First-principles data

When an ultrathin sheet of CoPd5Cl2 is calculated with DFT-PBE, the electronic DOS in a window of about ±0.2 eV centered on the Fermi energy is 1.185 states/eV per atom, the degree of spin polarisation around EF is -58.29 % and the highest spin moment of any atom is 2.326 Bohr magnetons.
We ran vdW-DF on RuIrO4 (#14) (biaxially strained by -4.5% in the (001) plane) and found that its electronic DOS in a window of about ±0.4 eV centered on the Fermi energy is 0.554 states/eV per atom.
When W3MoS3Se5 (P3m1) (-3.6% biaxial strain in the (0001) plane) is calculated with CHGNet 0.3.0+D3(BJ) (machine-learned potential), the strain energy per atom is 29.87 meV/atom and the mean in-plane normal stress in the tension-positive convention is -6.651 GPa.
When LaAl6 (#221) is calculated with MACE-MPA-0 (machine-learned potential) (remark: doubtful: the cell is unstable against strain in DFT), the elastic stiffness coefficient c11 is 57.97 GPa, the elastic stiffness coefficient c12 is 25.32 GPa and the elastic stiffness coefficient c44 is -35.21 GPa.
We ran GW (G₀W₀@PBE) on O3-NaCoO2 and found that its computed band gap Eg is 1.71 eV.
We ran PBE+D3(BJ) on BiSb3S2Te4 (Cm) and found that its formation energy from the elements is -0.21 eV atom⁻¹.
We ran rev-vdW-DF2 on ReCl6 (#148) (at 4 gigapascals) and found that its average volume per atom is 20.6 A^3/atom.
We ran DFT-PBEsol on BaPd2CTe (#99) (biaxially strained by -3% in the (001) plane) and found that its ε⊥ (normal to the (001) plane) is 3.660 %.